Simulation summary

| compound | system | method | ruthenium 3d5/2 electron binding energy below the Fermi level after calibration against a single experimental peak [eV] | Ru 3d5/2 binding energy shift relative to the substrate peak [eV] | initial-state term of ΔEB(Ru 3d5/2) relative to the substrate line [eV] | screening component of the substrate-referenced ruthenium 3d5/2 binding-energy shift [eV] |
|---|---|---|---|---|---|---|
| 0.25 ML O(hcp)/Ru(0001)-(2×2) | surface Ru atom (bonded to 9 Ru, and to N of the adsorbate; 0.9 Å below the adsorbate-free surface's top heavy atom) beside intact adsorbed NO, coverage 0.99 × 10¹⁴ cm⁻² | r2SCAN ΔSCF on r2SCAN+rVV10 geometries | 280.39 | 0.39 | 0.13 | 0.26 |